{"compound": "amorphous Si26.1Al7.6Zr4.2O42.9N19.3", "method": "DFT (r2SCAN)", "remark": "a learned potential made the glass", "low-frequency dielectric constant": 7.79}
{"compound": "amorphous B57N38C5 at 2.523 g/cm³", "method": "r2SCAN with HSE06's shift", "remark": "a learned potential made the glass; this method failed a lab check: refractive index", "refractive index n at λ = 633 nm": 2.455}
{"compound": "amorphous (Hf0.65Si0.35)O2", "method": "DFT (r2SCAN)", "remark": "a learned potential made the glass", "low-frequency dielectric constant": 11.9}
{"compound": "amorphous Ge38Ga14Se48", "method": "DFT (r2SCAN)", "remark": "a learned potential made the glass", "low-frequency dielectric constant": 18.1}